Calculated properties

HSE06 hybrid DFT run on monoclinic ZrO2, nearest-neighbor La_Zr–N_O pair, defect charge +3, S = 1/2, O position (3 × Zr, d_avg = 2.09 Å), ~C1 point symmetry finished: net spin on all the La atoms = 0.00 electrons, net spin on all the N atoms = 0.66 electrons, net spin on all the O atoms = 0.32 electrons, net spin on all the Zr atoms = 0.02 electrons
PBEsol on HSE06 geometries run on A-type La2O3, nearest-neighbor N_O–V_La pair, defect charge -3, S = 1/2, O position (6 × La, d_avg = 2.73 Å), ~C1 point symmetry finished: net spin on all the La atoms = 0.06 electrons, net spin on all the N atoms = 0.84 electrons, net spin on all the O atoms = 0.10 electrons